DFT results

## Cr2AlC (0001) with a Na (111) overlayer, fit 2
r2SCAN+rVV10 results
W_sep: 1.39 J m-2
minimum atom–atom distance between film and substrate: 2.83 Å
work function of Na minus that of Cr2AlC: -2.07 eV

## Ga2AsP (001) [zincblende (100)] with an Ac (100) overlayer, fit 3
r2SCAN+rVV10 results
minimum atom–atom distance between film and substrate: 3.12 Å
interfacial dipole: -1.73 eV

## SrTe (100) with an Au (100) overlayer, fit 2
r2SCAN+rVV10 results
minimum atom–atom distance between film and substrate: 2.93 Å
interfacial dipole: 1.94 eV

## Ni (111)/WS2 (0001)
r2SCAN+rVV10 with HSE06 band edges results
remark: this method failed a lab check: a barrier's change between two metals on one substrate
n-SBH: 0.759 eV
p-SBH: 0.745 eV

## P63/mmc Zn(0001) on P-3m1 La2O3(0001)
r2SCAN+rVV10 results
remark: this method failed a lab check: work of separation
W_sep: 0.705 J m-2

## SnO2 (110) with a Rb2O (110) overlayer
r2SCAN+rVV10 results
W_sep: 1.84 J m-2
minimum atom–atom distance between film and substrate: 2.01 Å
interfacial dipole: -4.19 eV

## cubic CdS (110) with an YNi2 (110) overlayer
r2SCAN+rVV10 results
remark: this method failed a lab check: work of separation
W_sep: 2.16 J m-2

## Fm-3m LuS(100) on P-4m2 Ga2AsP(100) [zincblende (110)]
r2SCAN+rVV10 results
remark: this method failed a lab check: work of separation
W_sep: 1.48 J m-2